DFT results

r2SCAN meta-GGA gives Hf7Mo (I4/mmm) a ρ of 13.28 g cm⁻³, a mean nearest-neighbor separation of 2.956 Å, a cell parameter a of 4.856 Å, a c-axis lattice parameter of 14.27 Å and an average distance from the Hf site to its first coordination shell of 3.165 Å.
DFT (PBEsol) gives La4MoSbSe2 (P2/m) a ρ of 6.566 g cm⁻³, a mean nearest-neighbor separation of 2.960 Å, a cell parameter a of 7.650 Å, a lattice constant b of 4.199 Å, a c-axis lattice parameter of 7.698 Å and a conventional-cell β of 107.7 deg.
r2SCAN meta-GGA predicts that ordered Si0.125Ge0.875P2 (R-3) has a ρ of 4.113 g cm⁻³, a mean nearest-neighbor separation of 2.245 Å, a cell parameter a of 8.386 Å, a c-axis lattice parameter of 20.52 Å and an average distance from the P site to its first coordination shell of 2.120 Å.
r2SCAN meta-GGA predicts that WNb2MoAs4 (Pmm2) has a ρ of 9.422 g cm⁻³, a mean nearest-neighbor separation of 2.582 Å, a cell parameter a of 3.388 Å, a lattice constant b of 3.389 Å, a c-axis lattice parameter of 11.75 Å and a ⟨dNN⟩ (W site, 6-fold coordination) of 2.577 Å.
HSE06+D3 predicts that GaSH (Amm2) has a ρ of 2.841 g cm⁻³, a mean nearest-neighbor separation of 1.753 Å, a cell parameter a of 3.478 Å, a lattice constant b of 6.188 Å, a c-axis lattice parameter of 5.583 Å and an average distance from the H site to its first coordination shell of 1.530 Å.
r2SCAN meta-GGA gives Mo6SnGa (P4/mmm) a ρ of 9.944 g cm⁻³, a mean nearest-neighbor separation of 2.732 Å, a cell parameter a of 4.350 Å, a c-axis lattice parameter of 6.744 Å and a ⟨dNN⟩ (Ga site, 8-fold coordination) of 2.712 Å.
r2SCAN meta-GGA gives CaPtS3 (P63/mmc) a ρ of 5.022 g cm⁻³, a mean nearest-neighbor separation of 2.544 Å, a cell parameter a of 6.347 Å, a c-axis lattice parameter of 6.281 Å and a ⟨dNN⟩ (S site, 2-fold coordination) of 2.387 Å.
r2SCAN meta-GGA predicts that SrCdGeSe4 (Ama2) has a ρ of 4.918 g cm⁻³, a mean nearest-neighbor separation of 2.514 Å, a cell parameter a of 10.95 Å, a lattice constant b of 10.80 Å, a c-axis lattice parameter of 6.724 Å and a ⟨dNN⟩ (Cd site, 4-fold coordination) of 2.696 Å.
r2SCAN+D3(BJ) predicts that C12H4I4Se2S4 (P-1) has a ρ of 3.402 g cm⁻³, a mean nearest-neighbor separation of 1.496 Å, a cell parameter a of 7.426 Å, a lattice constant b of 8.375 Å, a c-axis lattice parameter of 8.898 Å and an average distance from the Se site to its first coordination shell of 1.880 Å.
r2SCAN meta-GGA predicts that CuFe2IO6 (R3) (remark: not the ground state) has a ρ of 5.743 g cm⁻³, a mean nearest-neighbor separation of 1.979 Å, a cell parameter a of 5.364 Å, a c-axis lattice parameter of 13.86 Å and a ⟨dNN⟩ (Fe site, 6-fold coordination) of 2.070 Å.
HSE06 hybrid DFT predicts that LiAlSe2 (Cm) has a ρ of 3.447 g cm⁻³ and a mean nearest-neighbor separation of 2.357 Å.
r2SCAN meta-GGA predicts that B20 PtAl (P213) (+1.5% uniaxial strain along [110]) has a ρ of 12.64 g cm⁻³, a mean nearest-neighbor separation of 2.596 Å, a distance from platinum to the closest atom in its first coordination shell of 2.591 Å, a longest Pt bond length in the first coordination shell of 2.646 Å and a mean strain normal to the load axis of -0.470 %. In experiments on unstrained PtAl (P213), the density is 12.8 g/cm³ (X-ray).